Q: What does PBEsol give for Ca2Mn2SbAsH2 [P4mm] (1 + 1 superlattice) (remark: not the ground state)?
A: The heat of formation is -0.54 eV atom⁻¹.